[In(C5H7O2)2(H2O)2]+ in water, octahedral, singlet, ligand bound by 4 carbonyl O; ligand, in any protonation state: acetylacetonate | ωB97M-V/SMD//B3LYP-D4 with no outer waters | lowest Wiberg bond order from In to the ligand's carbonyl O: 0.38 | highest Wiberg bond order from In to the ligand's carbonyl O: 0.40 | lowest Wiberg bond order from In to water: 0.27 | highest Wiberg bond order from In to water: 0.28